Formula	Symmetry	System	Method	Remark	Result
Sr-Rh-Ag compound Sr6Rh2Ag	P-31m	(10-11) face, 9.5 Å film	N12	-	density of states within about 0.2 eV of the Fermi energy 0.613 states/eV per atom
HfTaC2 (hafnium tantalum carbide)	P4/nmm	(110) face, 9.0 Å film	DFT (PBEsol)	-	density of states within about 0.2 eV of the Fermi energy 0.211 states/eV per atom
Fe-Co-Pt-Ni compound Fe3Co2Pt4Ni	Pmm2	(110) face, 6.4 Å film	DFT (r2SCAN)	-	density of states within about 0.2 eV of the Fermi energy 0.727 states/eV per atom; spin polarization near the Fermi level -51.84 %; maximum site-projected spin moment 3.420 Bohr magnetons
Ag-Zn compound Ag4Zn5	-	(100) thin film, about 8 Å thick ({110} on the underlying cubic axes), with Au for the outermost Ag	DFT (PBEsol)	-	density of states within about 0.2 eV of the Fermi energy 0.358 states/eV per atom
Nb-Ir-Al compound NbIr4Al5	P4/mmm	(110) face, 4.2 Å film	r2SCAN+SOC	-	density of states within about 0.2 eV of the Fermi energy 0.561 states/eV per atom
NiAu4	I4/m	(110) surface, 8.9 Å film	AM05	-	density of states within about 0.2 eV of the Fermi energy 0.599 states/eV per atom
Au-Al compound AuAl	P4/nmm	(001) face, 10.5 Å film	DFT-LDA	doubtful	density of states within about 0.2 eV of the Fermi energy 0.260 states/eV per atom
Sc-Ag-Ga compound Sc3Ag2Ga4	C2/m	(001) face, 21.8 Å film	DFT (PBEsol)	-	density of states within about 0.2 eV of the Fermi energy 0.574 states/eV per atom
La-Au-Ag compound La2Au4Ag3	-	(001) thin film, about 7 Å thick (on the ordered crystal's own axes), with Pt for the outermost Au	DFT (PBEsol)	doubtful	density of states within about 0.2 eV of the Fermi energy 0.517 states/eV per atom
Ba-Au-In-Sn compound BaAu2InSn	I-4m2	(100) face, 6.9 Å film	DFT (r2SCAN)	doubtful	density of states within about 0.2 eV of the Fermi energy 0.573 states/eV per atom
TiWSi (titanium tungsten silicide)	Pnma	(001) face, 8.0 Å film	DFT (r2SCAN)	-	density of states within about 0.2 eV of the Fermi energy 0.572 states/eV per atom
Hf2O	Pnnm	(010) surface, 8.5 Å film	DFT (r2SCAN)	-	density of states within about 0.2 eV of the Fermi energy 0.928 states/eV per atom